First-principles data

Formula; System; Method; Result
first transition state of the Si-N bond-breaking wet-etch reaction of Si(NHSiH3)2(NH2)-NHSiH3 (SiN_x cluster model) with aqueous H2F3⁻; "3 further explicit waters, etchant at 1 mol/L, associative path; at this point: Si-F forms"; B3LYP-D4/C-PCM; "Si-N distance (bond to the leaving group) 1.741 Å; magnitude of the imaginary frequency 79 cm-1; Si-F distance (forming bond) 2.395 Å; angle between the forming bond and the bond to the leaving group 177 degrees"
second transition state in the aqueous cleavage of the Si-N bond of Si(NH2)(OH)2-N(SiH3)2 (a silicon nitride cluster model) by HF with HCl; "3 further explicit waters, etchant at 1 mol/L, its parts already together, associative path; at this point: H transfer"; B3LYP-D4/C-PCM; "Si-N distance (bond to the leaving group) 1.821 Å; magnitude of the imaginary frequency 1023 cm-1"